A (010) slab of YMoN3 (Ama2) (14.4-Å-thick slab) was studied in HSEsol, where its computed band-gap energy equals 2.19 eV.

Within HISS, a (001) slab of HfCoAl2 (Cmcm) (16.5-Å-thick slab) is found to have a computed band-gap energy of 0.00 eV.

ScZrCoSi2 (C2/m) was studied in hybrid DFT (HSE06), where its computed band-gap energy equals 0.00 eV.

Within HSEsol, AgCu2Al (Pmmn) is found to have a computed band-gap energy of 0.00 eV.

Within DFT (PBEsol), a (0001)-oriented film of Mg4PdAu2 (film thickness ~15 Å, plane indexed on the ordered lattice, Al replacing the outermost Mg atoms) is found to have a computed band-gap energy of 0.00 eV.

MgCu2SiS2Se2 (Fmm2) was studied in HSE12, where its computed band-gap energy equals 2.83 eV.

Nb5MoN6 (P-31m) was studied in v2-sregTM, where its computed band-gap energy equals 0.00 eV.

The (100) surface of HfCoGe (Pnma) (12.8 Å film) was studied in hybrid DFT (HSE06), where its computed band-gap energy equals 0.00 eV.

Within BLYP, the (11-20) surface of Ti4SbN2S (P-6m2) (7.9 Å film) is found to have a computed band-gap energy of 0.00 eV.

Within hybrid DFT (HSE06), KNaCdPbS4 (C2) is found to have a computed band-gap energy of 2.32 eV.

Pt4Mg5Ga (C2/m) was studied in HSE12s+SOC, where its computed band-gap energy equals 0.00 eV.

The (11-20) surface of KPrS2 (R-3m) (4.1 Å film) was studied in HSEsol, where its computed band-gap energy equals 3.91 eV.